β-ZrF4(100), ligand transfer F* + Al(C2H5)3 → C2H5* + AlF(C2H5)2, which hands C2H5 to a top Zr atom (originally bonded to 6 F), 1.54 nm² cell by RPBE//r²SCAN+rVV10 (remark: not checked against measurements; the product has a lower form) → reaction energy (from the separated reactants to the separated products) 1.00 eV, desorption energy of the gaseous product 0.62 eV
otherwise H-covered diamond(110), reaction BH2* → BH* + H* (decomposition of an adsorbed fragment; the group's H moves to a surface C atom that is bonded to its site) at two bonded surface atoms (C-BH2 and bare C), 1.07 nm² cell by HSE06-D3(BJ)//r²SCAN+rVV10 with a ωB97M-V cluster correction (remark: not checked against measurements; other bonds change too; the surface rearranged as it relaxed) → reaction energy 0.19 eV
hydroxylated β-Ga2O3(010) with a terminal-OH coverage of 5.8 per nm² and a bridging-OH coverage of 5.8 per nm², reaction O-GaMe2* + O → O-GaOMe* + Me (ligand's substitution by a radical; following O-H* + GaMe3 → O-GaMe2* + CH4; the grafted Ga is bonded to one O and one OH of the surface), surface cell area 1.37 nm² by rev-vdW-DF2//r²SCAN+rVV10 (remark: not checked against measurements; its electronic state is in doubt) → reaction energy (from the separated reactants to the adsorbed products, before desorption) -2.04 eV, desorption energy of the gaseous product 0.22 eV
the reaction Ru(dmbd)* → Ru(CH3C(CH)C(CH2)CH3)* + H* on Ru/Si-terminated CsCl-type RuSi(110) precovered with 14.4 Si per nm², 0.97 nm² cell, dmbd: 2,3-dimethylbutadiene by r²SCAN+rVV10//rev-vdW-DF2 (remark: this method puts whole depositions too far uphill; the surface itself rearranges; an adsorbed state may be short-lived) → reaction energy (each species adsorbed separately) 0.54 eV